Within PBEsol, Ge substituting for Ga in Mn2Ir2Co2GaSi [P-4m2] (1 in 4) is found to have an electronic DOS in a window of about ±0.4 eV centered on the Fermi energy of 0.396 states/eV per atom, a spin polarization near the Fermi level of 74.85 %, a total magnetic moment per cell of 37.01 μ_B and a highest spin magnetic moment among all atomic sites of 3.290 μ_B.

Within r²SCAN+D3(BJ), a tantalum atom occupying a tungsten lattice site (Ta$_\text{W}$) (next to 6 S) in triclinic VW$_3$S$_7$Te [P1, #1] (site fraction 1/6) is found to have an electronic DOS in a window of about ±0.4 eV centered on the Fermi energy of 0.373 states/eV per atom.

TiAu4Zn3 [P4/mmm] was studied in HISS, where its electronic DOS in a window of about ±0.4 eV centered on the Fermi energy equals 0.352 states/eV per atom.

Within HISS, a neutral molybdenum-on-tungsten antisite defect (Mo$_\text{W}$) in orthorhombic MoW$_2$NbS$_8$ [Imm2, #44] (24-atom simulation cell) is found to have an electronic DOS in a window of about ±0.4 eV centered on the Fermi energy of 0.185 states/eV per atom.

Within r2SCAN, a lead atom occupying a manganese lattice site (Pb$_\text{Mn}$) (4-fold site) in cubic Mn$_7$YO$_{12}$ [Im-3, #204] (site fraction 1/14) (remark: not the ground state) is found to have an electronic DOS in a window of about ±0.4 eV centered on the Fermi energy of 0.160 states/eV per atom, a spin polarization near the Fermi level of 99.65 % and a highest spin magnetic moment among all atomic sites of 4.067 μ_B.

A neutral rhodium-on-gallium antisite defect (Rh$_\text{Ga}$) (site 3 of 3) in tetragonal Ga$_4$NiRh$_3$Ca$_2$ [P-4m2, #115] (30-atom simulation cell) was studied in PBEsol, where its electronic DOS in a window of about ±0.4 eV centered on the Fermi energy equals 0.495 states/eV per atom.

Within HSE06, MgCo2AsP [Fmm2] is found to have an electronic DOS in a window of about ±0.4 eV centered on the Fermi energy of 0.383 states/eV per atom and an E$_{mix}$ (ref. MgCo$_2$P$_2$ and MgCo$_2$As$_2$, both I4/mmm) of 72.55 meV per atom.

A neutral vacancy on the nickel sublattice (V$_\text{Ni}$) (8-fold site) in hexagonal Ga$_6$Ni$_4$Ba [P-6m2, #187] (33-atom simulation cell) was studied in r2SCAN, where its electronic DOS in a window of about ±0.4 eV centered on the Fermi energy equals 0.426 states/eV per atom.

Within HSE06, a neutral vacancy on the rhodium sublattice (V$_\text{Rh}$) (next to 4 Mo and 8 Rh) in orthorhombic Rh$_2$Mo [Cmcm, #63] (36-atom simulation cell) is found to have an electronic DOS in a window of about ±0.4 eV centered on the Fermi energy of 0.592 states/eV per atom.

Lu substituting for Sc in Sc2Mn3Al [R-3m] (1 in 8) was studied in r2SCAN, where its electronic DOS in a window of about ±0.4 eV centered on the Fermi energy equals 0.847 states/eV per atom.

Within r2SCAN, a neutral rubidium vacancy (V$_\text{Rb}$) in hcp elemental rubidium (36-atom simulation cell) is found to have an electronic DOS in a window of about ±0.4 eV centered on the Fermi energy of 0.850 states/eV per atom.

A zirconium atom occupying an yttrium lattice site (Zr$_\text{Y}$) in tetragonal Ga$_2$Fe$_2$YC [P4/mmm, #123] (site fraction 1/4) was studied in OFR2, where its electronic DOS in a window of about ±0.4 eV centered on the Fermi energy equals 0.626 states/eV per atom.